DFT results

At the r2SCAN shifted to the HSE06 gap level, trigonal LiTlNpF6 [P-31c, #163] shows a refractive index at 589 nm (across c) of 1.55 and a refractive index at 589 nm (along c) of 1.54.
At the r2SCAN+rVV10 shifted to the HSE06 gap level, C30H26F8S2 [P-1] shows a refractive index at 589 nm (at 43° from a) of 1.56, a refractive index at 589 nm (at 38° from b) of 1.98 and a refractive index at 589 nm (at 52° from b) of 2.18.
At the r2SCAN shifted to the HSE06 gap level, tetragonal Mg2SnSiN4 [I-42m, #121] shows a refractive index at 589 nm (across c) of 2.26 and a refractive index at 589 nm (along c) of 2.15.
At the r2SCAN+rVV10 shifted to the HSE06 gap level, C11H9NO2 [P-1] shows a refractive index at 589 nm (at 28° from b) of 1.55, a refractive index at 589 nm (at 42° from a) of 1.89 and a refractive index at 589 nm (at 33° from c) of 3.32.
According to r2SCAN+U shifted to the HSE06 gap, monoclinic CsUBr5 [C2/c, #15] has a refractive index at 589 nm (at 12° from c) of 1.78, a refractive index at 589 nm (at 37° from a) of 1.85 and a refractive index at 589 nm (along b) of 1.86.
At the r2SCAN+U shifted to the HSE06 gap level, monoclinic Co3(C2O4)(SeO3)2 [C2/m, #12] shows a refractive index at 589 nm (along b) of 1.83, a refractive index at 589 nm (at 3° from c) of 1.84 and a refractive index at 589 nm (nearly perpendicular to the bc plane) of 2.01.
At the r2SCAN+rVV10 shifted to the HSE06 gap level, tetragonal Na2GaAlSe4 [I-4, #82] shows a refractive index at 589 nm (across c) of 2.35 and a refractive index at 589 nm (along c) of 2.28.
At the r2SCAN+rVV10 shifted to the HSE06 gap level, orthorhombic TiAt2Br [Amm2, #38] shows a refractive index at 589 nm (along a) of 3.44, a refractive index at 589 nm (along b) of 2.60 and a refractive index at 589 nm (along c) of 2.72.
At the r2SCAN+rVV10 shifted to the HSE06 gap level, monoclinic Tl2SrBr4 [C2/m, #12] shows a refractive index at 589 nm (at 31° from a) of 2.09, a refractive index at 589 nm (along b) of 2.12 and a refractive index at 589 nm (at 58° from c) of 2.16.
According to r2SCAN+rVV10 shifted to the HSE06 gap, W3MoTe2Se6 [P-6m2] has a refractive index at 589 nm (across c) of 4.47 and a refractive index at 589 nm (along c) of 3.46.
According to r2SCAN+rVV10 shifted to the HSE06 gap, hexagonal TlGdS2 [P63/mmc, #194] has a refractive index at 589 nm (across c) of 2.78 and a refractive index at 589 nm (along c) of 2.84.
According to r2SCAN shifted to the HSE06 gap, monoclinic K3GdV2O8 [P21/m, #11] has a refractive index at 589 nm (along b) of 1.90, a refractive index at 589 nm (at 16° from a) of 1.90 and a refractive index at 589 nm (at 16° from c) of 1.92.
At the r2SCAN+U shifted to the HSE06 gap level, monoclinic Sr2FeRuO6 [C2/m, #12] shows a refractive index at 589 nm (at 27° from a) of 2.69, a refractive index at 589 nm (at 43° from c) of 2.69 and a refractive index at 589 nm (at 33° from b) of 2.80.
According to r2SCAN shifted to the HSE06 gap, triclinic Na4O(CO3) [P1, #1] has a refractive index at 589 nm (at 28° from a) of 1.47, a refractive index at 589 nm (at 19° from c) of 1.59 and a refractive index at 589 nm (at 5° from b) of 1.62.
At the r2SCAN+rVV10 shifted to the HSE06 gap level, triclinic NaTc2Br8 [P-1, #2] shows a refractive index at 589 nm (at 24° from a) of 2.25, a refractive index at 589 nm (at 33° from b) of 2.67 and a refractive index at 589 nm (at 33° from c) of 2.80.
According to r2SCAN shifted to the HSE06 gap, orthorhombic NaNb3O8 (sodium triniobate) [Ibam, #72] has a refractive index at 589 nm (along a) of 2.39, a refractive index at 589 nm (along b) of 2.40 and a refractive index at 589 nm (along c) of 2.31.
According to r2SCAN+rVV10 shifted to the HSE06 gap, Fr4AuCl3 [Cmmm] has a refractive index at 589 nm (along a) of 1.83, a refractive index at 589 nm (along b) of 1.83 and a refractive index at 589 nm (along c) of 1.84.
According to r2SCAN shifted to the HSE06 gap, rhombohedral BaCd2(PO4)2 [R-3, #148] has a refractive index at 589 nm (across c) of 1.77 and a refractive index at 589 nm (along c) of 1.78.
At the r2SCAN shifted to the HSE06 gap level, Ba2SrTc2N6 [C2/m] shows a refractive index at 589 nm (at 9° from c) of 2.25, a refractive index at 589 nm (along b) of 2.64 and a refractive index at 589 nm (nearly perpendicular to the bc plane) of 2.65.
According to r2SCAN+rVV10 shifted to the HSE06 gap, triclinic C6H4BaN2O5 [P-1, #2] has a refractive index at 589 nm (at 40° from b) of 1.63, a refractive index at 589 nm (at 20° from c) of 1.83 and a refractive index at 589 nm (at 23° from a) of 1.92.
At the r2SCAN shifted to the HSE06 gap level, Be2Si2AsP3 [C2] shows a refractive index at 589 nm (at 39° from c) of 3.16, a refractive index at 589 nm (along b) of 3.17 and a refractive index at 589 nm (at 12° from a) of 3.19.
At the r2SCAN+U shifted to the HSE06 gap level, monoclinic TlNiSO4 [P21/m, #11] shows a refractive index at 589 nm (along b) of 1.85, a refractive index at 589 nm (perpendicular to the ab plane) of 1.88 and a refractive index at 589 nm (along a) of 4.12.
At the r2SCAN+rVV10 shifted to the HSE06 gap level, trigonal KCuGa2Cl8 [P-3, #147] shows a refractive index at 589 nm (across c) of 1.81 and a refractive index at 589 nm (along c) of 1.79.
At the r2SCAN shifted to the HSE06 gap level, Nd2NCl3 [Pbcn] shows a refractive index at 589 nm (along a) of 2.06, a refractive index at 589 nm (along b) of 2.05 and a refractive index at 589 nm (along c) of 2.12.
According to r2SCAN+rVV10 shifted to the HSE06 gap, triclinic C9H12N2O3 [P-1, #2] has a refractive index at 589 nm (at 34° from c) of 1.57, a refractive index at 589 nm (at 48° from b) of 1.81 and a refractive index at 589 nm (at 44° from b) of 1.85.
At the r2SCAN shifted to the HSE06 gap level, trigonal Sr6Au2N3Cl [P-3m1, #164] shows a refractive index at 589 nm (across c) of 3.14 and a refractive index at 589 nm (along c) of 3.57.
According to r2SCAN shifted to the HSE06 gap, rhombohedral MgMnS2 [R3m, #160] has a refractive index at 589 nm (across c) of 2.18 and a refractive index at 589 nm (along c) of 2.12.
At the r2SCAN shifted to the HSE06 gap level, rhombohedral YAg(SO4)2 [R-3, #148] shows a refractive index at 589 nm (across c) of 1.70 and a refractive index at 589 nm (along c) of 1.72.
At the r2SCAN shifted to the HSE06 gap level, monoclinic K3Mg2PaO6 [C2/m, #12] shows a refractive index at 589 nm (perpendicular to the ab plane) of 1.76, a refractive index at 589 nm (along b) of 1.80 and a refractive index at 589 nm (along a) of 1.80.
According to r2SCAN+rVV10 shifted to the HSE06 gap, monoclinic Na2In2GeSe6 [Cc, #9] has a refractive index at 589 nm (along b) of 2.45, a refractive index at 589 nm (at 26° from a) of 2.53 and a refractive index at 589 nm (at 45° from c) of 2.55.
According to r2SCAN shifted to the HSE06 gap, tetragonal TlYV2O8 [I-4m2, #119] has a refractive index at 589 nm (across c) of 2.19 and a refractive index at 589 nm (along c) of 2.34.
At the r2SCAN+U shifted to the HSE06 gap level, trigonal ZnMnIrO6 [P-31c, #163] shows a refractive index at 589 nm (across c) of 3.99 and a refractive index at 589 nm (along c) of 3.43.